According to B3PW91, WMoSe<sub>2</sub>Te<sub>2</sub> (P-6m2, No. 187) (+1.5% (0001) biaxial strain, out-of-plane dimension fixed) (remark: doubtful: the step to a band edge, which was taken from another method's bands, may not hold here) has a calculated smallest valence-to-conduction band gap at the same k-point of 0.977 eV.